| formula | space group | case | functional | mean density of states in a window of roughly ±0.2 eV centred on EF [states/eV per atom] |
|---|---|---|---|---|
| Nb4W3 | Cm, No. 8 | - | EV93 | 0.794 |
| NbWMo | - | (110)-cut slab, film thickness ca. 8 Å, Miller–Bravais indices {10-10} in the hexagonal parent, Al substitution at the outermost W positions | DFT (r2SCAN) | 0.806 |